Calculated properties

compound; space group; case; theory; result
low-temperature tetragonal Pr2NiO4; -; -; r2SCAN+U and HSE06; "electronic part of the relative permittivity (εel) 4.56; ionic dielectric constant 14.4; n 2.14; Δn 0.077; optical reflectivity at photon energies below Eg 0.131; electronic polarizability αe 12.1 Å³ per formula unit"
tetragonal CaMnGe; P4/nmm; at T = 300 K; DFT-r2SCAN; "frequency ω at which the normalized cumulative κL of 100 nm grains reaches 50% 93 cm-1; frequency ω at which the normalized cumulative κL of 100 nm grains reaches 90% 180 cm-1"
hexagonal Ba3GdRe2O9; P63/mmc; -; DFT-r2SCAN; "rms vibrational amplitude of oxygen in the c direction at 298 K 0.099 Å; u_rms,⊥c(O, 298 K) 0.111 Å"
triclinic CoVO3; P-1; -; r2SCAN+U; "maximum phonon frequency 772 cm-1; zone-center wavenumber νLO of the highest longitudinal mode 771 cm-1; ⟨ωph⟩ 371 cm-1; ΘD from the first moment of the phonon DOS 711 K; largest frequency gap in the phonon band structure 0 cm-1; ZPVE 68.9 meV/atom"